Computed values

| compound | symmetry | method | formation energy per atom [eV per atom] |
|---|---|---|---|
| Pt5Th | P6/mmm | DFT (PBEsol) | -0.8 |